Calculated properties

| compound | symmetry | system | method | result |
|---|---|---|---|---|
| Co6PtNi | C2/m, monoclinic | under uniaxial strain of -2.4% in the [100] direction | HSE06 hybrid DFT | DOS near EF (about ±0.2 eV) 0.343 states/eV per atom; spin polarization near the Fermi level -44.66 %; largest single-site spin moment (m_max) 2.133 Bohr magnetons |
| ordered Be2ZnSe2.5Te0.5 | P3m1, trigonal | (0001) in-plane biaxial strain of -0.5% | r2SCAN meta-GGA | volume per atom 19.8 Å³/atom |